Calculated properties

| compound | symmetry | case | theory | remark | result |
|---|---|---|---|---|---|
| TaS | P6_3/mmc, no. 194 | - | HSEsol | without LO-TO splitting | highest Γ-point phonon frequency 407 cm⁻¹ |
| W3Mo3SnGe | R3, no. 146 | - | PET-MAD-S 1.6 (machine-learned potential) | - | c44 138.9 GPa; νH 0.266; aggregate compressional wave velocity VP 5.341 km s⁻¹; transverse sound velocity vt of the polycrystalline aggregate 3.016 km s⁻¹; ΘD (elastic) 397.3 K |
| IrAgCu2Al4 | P3m1, no. 156 | - | PET-OMat-S (machine-learned potential) | without LO-TO splitting | highest Γ-point phonon frequency 351 cm⁻¹ |
| MnNi5 | P4/mmm, no. 123 | - | MGGAC | not the ground state | magnetic moment per atom 1.22 Bohr magnetons per atom |
| Fe2Sb2O7 | C2/m, no. 12 | - | hybrid DFT (HSE06) | not the ground state | magnetic moment per atom 0.73 Bohr magnetons per atom |
| Ag2MgSnS3Se | Cm | - | DFT-PBEsol | - | bulk modulus K 58 GPa |
| Ag2ZnGa | Cmmm | - | MACE-MPA-0 (machine-learned potential) | - | Voigt–Reuss–Hill shear modulus 12.00 GPa; aggregate Young's modulus Y (VRH) 33.97 GPa; νH 0.416; aggregate compressional wave velocity VP 3.108 km s⁻¹; transverse sound velocity vt of the polycrystalline aggregate 1.179 km s⁻¹; ΘD (elastic) 155.3 K |
| Sc2GaP | R-3m | - | WC | - | electronic density of states near the Fermi level (within about 0.2 eV) 0.455 states/eV per atom; average Fermi velocity 5.048 10⁵ m/s |
| TaMo5 | P2/m, no. 10 | uniaxial strain ε = +2% along [100] | r²SCAN-L | - | electronic density of states near the Fermi level (within about 0.2 eV) 0.519 states/eV per atom; elastic strain energy 5.316 meV per atom; uniaxial stress σ (positive in tension) 5.263 GPa |
| Li2CdGeSe2S2 | P1, no. 1 | - | PBEsol+U | - | calculated Eg (direct) 2.105 eV |
| CaZn2Sn | Fm-3m, no. 225 | - | PET-MAD-S 1.6 (machine-learned potential) | - | minimum optical phonon frequency ω_min at the Γ point (imaginary modes negative) 106.8 cm⁻¹ |
| LaYLuF3Br6 | Cm, no. 8 | - | HSE06+D3(BJ) | - | directionally averaged hole effective mass (harmonic mean) 1.375 m₀; Voigt–Reuss–Hill shear modulus 15.45 GPa; aggregate Young's modulus Y (VRH) 38.61 GPa; ω_max(Γ) of the simulation cell 502.1 cm⁻¹; mixing energy relative to YLu2F3Br6 and La2YF3Br6 in the C2/m structure 1.631 meV per atom; νH 0.249 |
| ScZnGaAl | Pmmm, no. 47 | - | DFT-PBEsol | - | electronic density of states near the Fermi level (within about 0.2 eV) 0.302 states/eV per atom; average Fermi velocity 7.552 10⁵ m/s; Voigt–Reuss–Hill shear modulus 68.95 GPa; aggregate Young's modulus Y (VRH) 165.2 GPa; νH 0.198; aggregate compressional wave velocity VP 5.885 km s⁻¹ |
| Au2SiSe3 | Imm2, no. 44 | - | DFT (LDA) | - | electronic density of states near the Fermi level (within about 0.2 eV) 0.316 states/eV per atom |
| BaPtZnIn | R3m, no. 160 | - | DFT-PBEsol | - | formation energy -0.53 eV per atom |
| Ba6PtAg | Amm2, no. 38 | at the lattice parameters of Ca6PtAg | DFT (r2SCAN) | without LO-TO splitting | highest Γ-point phonon frequency 116 cm⁻¹ |
| Ir2InGa | P4/mmm | - | vdW-DF-cx | without LO-TO splitting | highest Γ-point phonon frequency 235 cm⁻¹ |
| Ca2CuZn3 | R-3m, no. 166 | - | PET-MAD-S 1.6 (machine-learned potential) | without LO-TO splitting | highest Γ-point phonon frequency 216 cm⁻¹ |
| hexagonal diamond Sn | - | -1.5% biaxial strain parallel to (0001), zero out-of-plane strain | WC | - | minimum optical phonon frequency ω_min at the Γ point (imaginary modes negative) 29.67 cm⁻¹ |
| AgCuIn2Se4 | I-4 | - | DFT (r2SCAN) | - | mean atomic volume 26.2 Å³ per atom |
| PtCo2Pd | P4mm, no. 99 | - | EAM (force field) | - | mean atomic volume 13.0 Å³ per atom |
| Zr3FeRh2 | P4/mmm, no. 123 | - | TM | - | magnetic moment per atom 0.15 Bohr magnetons per atom |
| ordered Mg0.2Hg0.8O | I4/m, no. 87 | - | DFT (r2SCAN) | - | minimum optical phonon frequency ω_min at the Γ point (imaginary modes negative) 52.93 cm⁻¹ |
| LaYCu2S4 | P-3m1, no. 164 | - | hybrid DFT (HSE06) | - | calculated E_gap 3.00 eV |